First-principles data

Crystal; Case; Method; Remark; Infrared intensity (per cell, field normal to the surface) [km/mol]
β-Si3N4(0001) surface terminated with 6.0 NH2 and 6.0 NH per nm²; band of the antisymmetric Si-N stretch of NH bonded to two Si (one mode per cell) at the reacting site after the step N-H* + SiMe3Cl → N-SiMe3* + HCl, 1.5 nm² cell; rev-vdW-DF2; "not checked against measurements; the product may have lower forms"; 120
hydroxylated tetragonal SrTiO3(001), SrO-ended, with 3.3 OH that bridge two Sr and 3.3 lattice OH per nm²; "band of the bend of OH bonded to two Sr and Ti (the lower in wavenumber of 2 such; 4 modes per cell), 1.2 nm² cell"; rev-vdW-DF2; "not checked against measurements; the real surface's full reconstruction is left out"; 0.0